Calculated properties

formula & case & theory & remark & segregation energy from its most stable form, off the lattice sites beside an empty Ni site, in bulk NiSi2 (negative if bound) [eV] \\
\hline
Ti substituting for Ni at the Σ5 (310)[001] symmetric tilt grain boundary in fluorite NiSi2 & substituting for Ni 2.2 Å from the boundary plane, one solute atom per 0.92 nm² & r²SCAN & not checked against measurements & -0.20 \\